When a neutral missing tin atom (next to 3 Sc, 6 Sn and 3 Zr) in Sc₃ZrSn₂N₂ [P3m1, #156] (32-atom cell) is calculated with HSEsol, the DOS within ~0.4 eV of E_F is 0.362 states/eV per atom.
We ran DFT-HSE06 on ScRhGa₅ [P4/mmm, #123] and found that its DOS within ~0.4 eV of E_F is 0.240 states/eV per atom.
When Al substituting for As (site 2 of 3) in La2Co3CuAs4 [P-4m2] (12.5% Al) is calculated with DFT-PBEsol, the DOS within ~0.4 eV of E_F is 0.685 states/eV per atom, the electron spin polarization in an energy window around E_F is -16.58 %, the total magnetization of the cell is 1.426 Bohr magnetons and the largest on-site spin moment is 0.673 Bohr magnetons.
We ran DFT-HSE06 on Pt substituting for W in WAs2 [C2/m] (1 in 12) and found that its DOS within ~0.4 eV of E_F is 0.273 states/eV per atom.
When a neutral missing titanium atom (site 2 of 3) in Ti₅N₂ [P1̄, #2] (28-atom cell) is calculated with DFT-PBEsol, the DOS within ~0.4 eV of E_F is 0.777 states/eV per atom.
We ran DFT-r2SCAN on Mo₈Co₃Ir₅ [Fmm2, #42] and found that its DOS within ~0.4 eV of E_F is 0.799 states/eV per atom and its alloy formation enthalpy from the Pmma parent compounds MoIr and MoCo is 12.52 meV per atom.
We ran DFT-HSE06 on O substituting for C (site 1 of 4) in Ta5Nb3C8 [R-3m] (4.17% O) and found that its DOS within ~0.4 eV of E_F is 0.265 states/eV per atom.
We ran BEEF-vdW on orthorhombic La₂CoO₄ [Cmce, #64] and found that its DOS within ~0.4 eV of E_F is 0.353 states/eV per atom, its electron spin polarization in an energy window around E_F is -57.97 % and its largest on-site spin moment is 1.627 Bohr magnetons. When La2CoO4 (Cmce) is measured, the ordered moment is 2.9 μB (for Co).
When a neutral missing vanadium atom (5-fold site) in V₄C₃ [Cmmm, #65] (28-atom cell) is calculated with optB88-vdW, the DOS within ~0.4 eV of E_F is 0.572 states/eV per atom.
When substitutional silicon on the gallium site in PdGaO₂ [P6₃/mmc, #194] (12.5% Si) is calculated with DFT-PBEsol, the DOS within ~0.4 eV of E_F is 0.228 states/eV per atom.
We ran TM on Lu₂Sc₂CS₃ [Cmmm, #65] and found that its DOS within ~0.4 eV of E_F is 0.299 states/eV per atom.
We ran HLE17 on Ta2W3S5Se5 [Cm] and found that its DOS within ~0.4 eV of E_F is 0.267 states/eV per atom.
When Pr₂Ag₂O₅ [C2/m, #12] is calculated with r2SCAN+SOC, the DOS within ~0.4 eV of E_F is 0.513 states/eV per atom, the largest on-site spin moment is 1.634 Bohr magnetons and the maximum magnitude of the site-projected orbital moment is 0.381 Bohr magnetons.
When a neutral missing titanium atom (next to 8 Ti) in Ti₃In [Fm3̄m, #225] (32-atom cell) is calculated with BEEF-vdW, the DOS within ~0.4 eV of E_F is 1.337 states/eV per atom, the electron spin polarization in an energy window around E_F is -12.95 %, the total magnetization of the cell is 12.19 Bohr magnetons and the largest on-site spin moment is 1.202 Bohr magnetons.
We ran DFT-PBEsol on Ba₂SrEuPd₄Zn₄ [C2/m, #12] and found that its DOS within ~0.4 eV of E_F is 0.938 states/eV per atom, its electron spin polarization in an energy window around E_F is 55.34 % and its largest on-site spin moment is 6.512 Bohr magnetons.
We ran SCAN on MgCd₇Si₄ [P4̄3m, #215] and found that its DOS within ~0.4 eV of E_F is 0.183 states/eV per atom and its alloy formation enthalpy from the Fm3̄m parent compounds Mg₂Si and Cd₂Si is -7.412 meV per atom.
We ran DFT-r2SCAN on Pd₂Pt₂Ni₄SiGe₃ [Pm, #6] and found that its DOS within ~0.4 eV of E_F is 0.218 states/eV per atom and its alloy formation enthalpy from the P21/m parent compounds PdPtNi₂Ge₂ and PdPtNi₂Si₂ is -2.512 meV per atom.
When Zr₅Pb₃Sb [P6₃/mcm, #193] is calculated with rev-vdW-DF2, the DOS within ~0.4 eV of E_F is 0.520 states/eV per atom.
We ran vdW-DF-cx on YHf₅N₆ [C2/m, #12] and found that its DOS within ~0.4 eV of E_F is 0.268 states/eV per atom.
We ran SG4 on Pd₆Cu₂Ge [C2/m, #12] and found that its DOS within ~0.4 eV of E_F is 0.593 states/eV per atom.
When substitutional lead on the germanium site (site 1 of 2) in Fe₂AlGe [Pm3̄m, #221] (1 in 8) is calculated with DFT-PBEsol, the DOS within ~0.4 eV of E_F is 0.918 states/eV per atom, the electron spin polarization in an energy window around E_F is -15.71 %, the total magnetization of the cell is 2.178 Bohr magnetons and the largest on-site spin moment is 0.187 Bohr magnetons.
When BaPd₂Al [R3̄m, #166] is calculated with HSE12, the DOS within ~0.4 eV of E_F is 0.387 states/eV per atom.
We ran HISS on substitutional magnesium on the zirconium site in ZrS (zirconium monosulfide) [P4/nmm, #129] (1 in 16) and found that its DOS within ~0.4 eV of E_F is 0.386 states/eV per atom.
We ran BLYP on P substituting for C in TaMoCN [P-3m1] (1 in 8) and found that its DOS within ~0.4 eV of E_F is 0.345 states/eV per atom.
We ran DFT-HSE06 on substitutional phosphorus on the carbon site in V₄SnC₂Se [P6̄m2, #187] (1 in 8) and found that its DOS within ~0.4 eV of E_F is 0.389 states/eV per atom.
When substitutional zinc on the copper site (site 2 of 4) in Ag₃Cu₄ [I4mm, #107] (25% Zn) is calculated with DFT-r2SCAN, the DOS within ~0.4 eV of E_F is 0.284 states/eV per atom.
When neutral titanium on the germanium site (4-fold site) in La₂TiIr₄Ge₃ [P4̄m2, #115] (30-atom cell) is calculated with DFT-HSE06 (remark: doubtful: the average over energy may be far from the value at the Fermi level itself, and can even change the other way), the DOS within ~0.4 eV of E_F is 0.504 states/eV per atom.
We ran DFT-r2SCAN on V (vanadium metal) [Im3̄m, #229] and found that its DOS within ~0.4 eV of E_F is 1.612 states/eV per atom, its Voigt–Reuss–Hill shear modulus is 30.02 GPa, its VRH Young's modulus is 85.65 GPa, its C11 is 276.0 GPa, its C12 is 153.7 GPa and its C44 is 17.84 GPa. In the lab, V (Im-3m) shows a shear modulus of 46.7 GPa (A2), a Young's modulus of 127 GPa, a C11 of 227.9 GPa (single crystal, 293 K, ultrasonic), a C12 of 120 GPa (single crystal, 298 K) and a C44 of 42.6 GPa (single crystal).
When K₂AgCuF₆ [I4/mmm, #139] is calculated with DFT (LDA), the DOS within ~0.4 eV of E_F is 0.309 states/eV per atom.
When Rh₃P₂ [C222, #21] is calculated with DFT-PBEsol (remark: doubtful: it relaxed to a cell whose proportions differ from the given one's by over 8%), the DOS within ~0.4 eV of E_F is 0.550 states/eV per atom.
We ran r2SCAN+rVV10 on substitutional germanium on the aluminum site in HfNb₂Al₂ [P4/mbm, #127] (1 in 12) and found that its DOS within ~0.4 eV of E_F is 0.574 states/eV per atom.
We ran DFT-HSE06 on a phosphorus substitutional in Se (elemental selenium) [Pm3̄m, #221] (1 in 32) and found that its DOS within ~0.4 eV of E_F is 0.454 states/eV per atom.